DFT results

r²SCAN+rVV10 gives the reaction Sb (adatom) + As (top layer) → Sb (top layer) + As (adatom) (an adatom's exchange into the top layer) on bare InAs(110) (1.57 nm² cell) a net Bader charge of the reacting As atom at the saddle point of -0.61 e and a net Bader charge of the reacting Sb atom at the saddle point of -0.12 e.